* Y3Ag3Al8 [Immm]: r2SCAN energy of formation -0.4 eV/atom
* Cs2KNpO4 [P2/m, No. 10]: r2SCAN energy of formation -2.4 eV/atom
* Ni6AuZn2 [C2/m]: r2SCAN energy of formation -0.1 eV/atom
* Sr12Ag5In [Immm]: r2SCAN energy of formation -0.2 eV/atom
* C4H22Cl3NdO10 [P-1, No. 2]: r2SCAN+rVV10 energy of formation -1.0 eV/atom
* Mg2Au8Zn [Immm, No. 71]: r2SCAN energy of formation -0.3 eV/atom
* BaCaRu2Ge2 [P4mm]: r2SCAN energy of formation -0.5 eV/atom
* CdGe5Br12 [C2/m]: r2SCAN+rVV10 energy of formation -0.6 eV/atom
* RaPb4S5 [Immm, No. 71]: r2SCAN+rVV10 energy of formation -1.0 eV/atom
* La2Cu2SnSi [P-6m2]: r2SCAN energy of formation -0.6 eV/atom
* K3SbO3 [P213, No. 198]: r2SCAN energy of formation -1.7 eV/atom
* La4IrGa3 [Pmm2, No. 25]: r2SCAN energy of formation -0.7 eV/atom
* TbWC2 [Pnma, No. 62]: r2SCAN energy of formation -0.4 eV/atom
* TlCeGeS4 [P-1, No. 2]: r2SCAN+rVV10 energy of formation -1.2 eV/atom
* K2Ag2PuSe4 [C2/m]: r2SCAN+rVV10 energy of formation -1.2 eV/atom
* GaIrO4 [P21/c, No. 14]: r2SCAN energy of formation -1.4 eV/atom